Computed values

Calculations on the band of the O-H stretch of OH bonded to Hf (the 2nd highest in wavenumber of 3 such; one mode per cell) at the reacting site before the step Hf-O-H* + Ti(OMe)4 → Hf-O-Ti(OMe)3* + MeOH (earlier: HfCl4 binds at O-H and loses Cl as HCl, then H2O replaces the grafted group's Cl with OH, releasing HCl (three times)) on α-cristobalite SiO2(101) with a single-silanol density of 4.9 nm⁻² (cell covering 1.6 square nanometres) with r2SCAN+rVV10 (remark: not checked against measurements) yield a surface-normal component of the infrared intensity per cell of 0.5 km/mol. Calculations on dmbd adsorbed on Al/Ru-terminated RuAl(110) (dmbd: 2,3-dimethylbutadiene) with r2SCAN+rVV10//rev-vdW-DF2 (remark: the same calculation in rev-vdW-DF2 missed its lab check on binding energies; the slab's lower magnetic state isn't used) yield an adsorption free energy in the harmonic approximation at 200 °C and 10 Pa of -1.05 eV, an adsorption free energy in the harmonic approximation at 300 °C and 10 Pa of -0.76 eV and an adsorption free energy in the harmonic approximation at 400 °C and 10 Pa of -0.48 eV.